DFT results

CdGe2O6Zn (C2/c), (0 0 1)-oriented surface, 10.6 Å film
functional: HSE
IP: 7.87 eV

Fr2NbRbTe4 (I-42m), (1 0 0)-oriented surface, 9.2 Å film
functional: HSE
remark: doubtful: the cells may differ in a second way, such as a distortion that only some of them made, so their differences needn't come from the stated change
IP: 5.20 eV

GeO4Zr (I4_1/amd), (1 1 0)-oriented surface, 9.5 Å film
functional: HSE
IP: 8.90 eV

F3Gd (Pnma), (0 1 0)-oriented surface, 10.4 Å film
functional: HSE
IP: 10.50 eV

B2C8CuN8, sheet
functional: DFT-LDA
IP: 9.15 eV

F6LiRbSn (P312), (11-20)-oriented surface, 8.1 Å film
functional: HSE12
IP: 8.64 eV

SeTeW (Pmmn), sheet, 1 layer
functional: DFT-LDA
IP: 4.92 eV

Ba2GeO4 (I4/mmm), (0 0 1)-oriented surface, 12.9 Å film
functional: WC
IP: 2.61 eV

AgBSe2, sheet
functional: r²SCAN+D3(BJ)
IP: 5.80 eV

Li2MgO4Ti (I-4m2), (1 0 0)-oriented surface, 4.0 Å film
functional: HSEsol
IP: 6.80 eV

Ga2Al3As3Sb2 (Imm2), (100) surface, 8.3 Å film
functional: HSE
IP: 5.20 eV

Cl6Cs2NaTi, (110) film, about 11 Å thick, with F for the outermost Cl
functional: HSE
IP: 4.93 eV

AlGaSb2 (Pmn2_1), (1 0 0)-oriented surface, 8.7 Å film
functional: rev-vdW-DF2
IP: 5.07 eV

AgLaSeTe (R-3m), (11-20)-oriented surface, 4.7 Å film
functional: DFT-LDA
IP: 5.19 eV

Mo2S2SeTe (C2/m), sheet, 3 layers
functional: TASK
remark: doubtful
IP: 4.60 eV

Ca4GeS5 (I4), (1 0 0)-oriented surface, 13.3 Å film
functional: r²SCAN
IP: 4.46 eV

As2CuMg2O8 (P-1), (0 0 1)-oriented surface, 12.4 Å film
functional: HISS
IP: 9.60 eV

Cu2S3SiTeZn (Cm), (0 1 0)-oriented surface, 11.3 Å film
functional: WC
IP: 5.48 eV

Al2GaPSb2 (Cm), (0 1 0)-oriented surface, 10.5 Å film
functional: DFT-LDA
IP: 5.06 eV

PbSnO3 (C2/m), (100) surface, 12.5 Å film
functional: DFT-LDA
IP: 6.83 eV

CCl2Eu2N2 (C2/m), (1 0 0)-oriented surface, 14.2 Å film
functional: r²SCAN
IP: 1.66 eV

Ge2Sn (I4_1/amd), (1 0 1)-oriented surface, 8.2 Å film, hydrogen-capped
functional: N12
IP: 4.17 eV

AsBe2PSr (I4mm), (1 0 0)-oriented surface, 3.7 Å film
functional: r²SCAN
remark: doubtful: the cells may differ in a second way, such as a distortion that only some of them made, so their differences needn't come from the stated change
IP: 4.65 eV

AuNaSe2 (P2_1/c), (0 1 0)-oriented surface, 16.7 Å film
functional: HSE
IP: 5.56 eV